First-principles data

When the (001) surface of La2N2Se [C2/c] (ending in half a plane of Se over La, from the bulk band edges) is calculated with HSE06, the VBM depth below vacuum is 2.66 eV. We ran HSE06 on the Tl<sub>2</sub>Hg<sub>3</sub>S<sub>4</sub> (20-1) surface [C2/c] (terminated by S over Hg and Tl, from the bulk band edges) and found that its VBM depth below vacuum is 5.95 eV.